MgNiSi (Pnma, #62); HSE12s; density of states within about 0.4 eV of the Fermi level: 0.285 states/eV per atom
wolframite InTaO4 (P2/c), Pd substituting for Ta, 1 in 4; MS-B86bl (remark: doubtful: it includes the strain energy of another functional's geometry); substitution energy: 10.0 eV
ordered Mn3Al0.25Ga0.75 (Im-3m, #229); PBEsol; density of states within about 0.4 eV of the Fermi level: 1.361 states/eV per atom; spin polarisation near the Fermi level: 42.21 %; largest spin moment on one atom: 1.461 μB; magnetocrystalline anisotropy (positive for an easy axis): 0.000 meV/atom; magnetocrystalline anisotropy per volume (positive for an easy axis): 0.000 MJ/m³; orbital moment of the most magnetic element: 0.008 μB
Ag3CaSr2 (P-3m1, #164); r2SCAN; density of states within about 0.4 eV of the Fermi level: 0.688 states/eV per atom
GaMg2O6Pt (R3, #146), neutral vacant Pt site, supercell of 40 atoms; r2SCAN; density of states within about 0.4 eV of the Fermi level: 0.440 states/eV per atom
In2Se, (001) thin film, thickness ~9 Å, Li replacing the outermost In atoms; PBEsol; density of states within about 0.2 eV of the Fermi level: 0.116 states/eV per atom
Hf3B2Bi (P63/mmc), neutral Hf interstitial, 36-atom cell, from the pure elements; LDA (remark: doubtful: it includes the strain energy of another functional's geometry); formation energy: 4.3 eV
Ni6Au2Sn9Pb3 (Pm); HSE06; density of states within about 0.4 eV of the Fermi level: 0.332 states/eV per atom
BiIn5 (R32, #155), neutral O in an interstitial position, supercell of 24 atoms; r2SCAN (remark: doubtful: the cells may differ in a second way, such as a distortion that only some of them made, so their differences needn't come from the stated change); density of states within about 0.4 eV of the Fermi level: 0.436 states/eV per atom
(010) ordered In0.4Ga0.2Al0.4As surface (Imm2, #44), 8.3-Å-thick slab; r2SCAN+D4; electron affinity: 4.0 eV
(001) Cr2HfN5Zr2 surface (C2/m, #12), 9.8-Å-thick slab; r2SCAN (remark: doubtful: the result may have an error that comes from the set-up or the analysis); largest spin moment on one atom: 2.939 μB
(100) Pt3Rh surface (I4/mmm, #139), 7.8-Å-thick slab; HSE12s; calculated band gap: 0.0 eV
MgCuSb (Cmc21), neutral Mg-on-Sb antisite, 24-atom cell, from the pure elements; SevenNet-l3i5 (machine-learned potential); formation energy: 0.7 eV
Ag3GaY4 (R-3m, #166), neutral vacant Y site (next to 7 Ag and 1 Ga), supercell of 32 atoms; LDA; density of states within about 0.4 eV of the Fermi level: 0.821 states/eV per atom
YGa4ScN6 (C2/m); HSE06; volume: 11 Å³ per atom
(101) Ag5Sc4Zr surface (P4/mmm, #123), 9.9-Å-thick slab; PBEsol; surface energy: 1.6 J/m²
Al3Ga5N5P3 (P3m1, #156), Si incorporated on the Ga sublattice (site 4 of 5), 1 of 15 replaced; r2SCAN; density of states within about 0.4 eV of the Fermi level: 0.093 states/eV per atom
HfRe3S4Te4 (R3m, #160), neutral Hf interstitial, supercell of 24 atoms; optB86b-vdW; density of states within about 0.4 eV of the Fermi level: 0.414 states/eV per atom
Ag2Au6Cu2Mn (C2/m, #12); vdW-DF2; density of states within about 0.4 eV of the Fermi level: 0.319 states/eV per atom; spin polarisation near the Fermi level: -13.91 %; largest spin moment on one atom: 3.778 μB
(010) BW3 surface (Cmcm, #63), 13.8-Å-thick slab; PBEsol; density of states within about 0.2 eV of the Fermi level: 0.606 states/eV per atom
12H polytype of CdI2 (P-3m1, #164); r2SCAN+D3(BJ); formation energy: -0.9 eV per atom; vs experimental value: CdI2 (phase not stated): formation enthalpy = -48.8 kcal/mol (298 K)
(10-10) Ga2MgNi2Y surface (P-3m1, #164), 3.6-Å-thick slab; vdW-DF2; density of states within about 0.2 eV of the Fermi level: 0.749 states/eV per atom
CaF12Sb2, neutral vacant F site (site 5 of 6) in a sheet, supercell of 30 atoms; SOGGA; net spin moment of the cell: 1 μB; largest spin moment on one atom: 0.289 μB
(11-20) HfN3NbTi surface (P3m1, #156), 9.3-Å-thick slab; r2SCAN; work function: 3.1 eV
Pb4SnTe6Zn (P1, #1), neutral Pb-on-Te antisite (next to 6 Pb), supercell of 36 atoms; PBEsol; mean outward shift of the defect site's first shell of neighbours: -0.029 Å; largest shift of a host atom: 0.102 Å
Co8Cr (I4/mmm, #139); PBEsol (remark: doubtful); density of states within about 0.4 eV of the Fermi level: 1.265 states/eV per atom; spin polarisation near the Fermi level: -45.01 %; largest spin moment on one atom: 1.610 μB
(110) ordered CoGe0.2Si0.8 surface (P4/m, #83), 13.6-Å-thick slab; HSE06; calculated band gap: 0.0 eV
Al4Ta2C5 (C2/m), neutral Al vacancy (4-fold site), 33-atom cell; HSE06; density of states within about 0.4 eV of the Fermi level: 0.242 states/eV per atom
weberite-type Ca2O7Sb2, Sn incorporated on the Sb sublattice (site 1 of 2), 1 of 8 replaced; HSE06; calculated widest gap near the Fermi level: 3.158 eV; calculated gap between filled and empty levels: 0.489 eV; net spin moment of the cell: 1 μB; largest spin moment on one atom: 0.382 μB; vs experimental value: undoped Ca2O7Sb2 (Imma): band gap = 3.6 eV (powder)
SrAu3Zn2 (P6/mmm), Li substituting for Zn, 25% Li; HISS+SOC (remark: doubtful); density of states within about 0.4 eV of the Fermi level: 0.299 states/eV per atom
P3Ti4 (I-43d, #220), neutral P-on-Ti antisite, supercell of 28 atoms; r2SCAN; mean outward shift of the defect site's first shell of neighbours: -0.014 Å; largest shift of a host atom: 0.247 Å
(010) CsF3Na2 surface (Immm, #71), 9.1-Å-thick slab; SOGGA (remark: doubtful: it includes the strain energy of another functional's geometry); surface energy: 0.3 J/m²